DFT results

| Crystal | System | Method | Remark | Mean energy of the lowest Hf d resonance in the minority spin channel of the conduction band relative to the VBM [eV] | Bottom of the lowest minority-spin Hf d level in the conduction band, above the valence band edge [eV] | Upper band edge of the lowest minority-channel Hf d state in the conduction band relative to the VBM [eV] | Filling of the lowest minority-spin Hf d level in the conduction band [%] | Localization on Hf of the lowest minority-spin Hf d level in the CB [%] |
|---|---|---|---|---|---|---|---|---|
| GaAs (F-43m) with Hf on 6.25% of the Ga sites (1.4×10²¹ cm⁻³) | periodic array of neutral dopants, at the undoped r2SCAN lattice, no spin-orbit coupling | HSE06 on r2SCAN geometries | not checked against measurements | 2.21 | 2.14 | 2.28 | 0.0 | 40 |